Computed values

formula  space group  case  method  remark  result
Mg6InBi5  P-1  -  PBEsol  -  enthalpy of formation -0.13 eV per atom
HfTiSSe3  Pm  two-dimensional structure, 2 monolayers  N12  doubtful  E_vac − EF 5.25 eV
K2CuVSe4  Fddd  (100) surface, 5.5-Å-thick slab  r2SCAN+rVV10  -  ionization potential 4.04 eV
InAl5As5Sb  Pm  neutral antisite As on the Al sublattice (site 5 of 5), 24 atoms per supercell  HSE06  -  calculated largest energy gap near the Fermi level 0.571 eV; calculated ε(lowest unoccupied) − ε(highest occupied) 0.571 eV